monoclinic TaLaSrBaO$_{6}$ (space group Cm) by mBEEF => formation energy from the elements -3.37 eV per atom
BaSrFe2O6 (space group Fm-3m) by r²SCAN => formation energy from the elements -2.25 eV per atom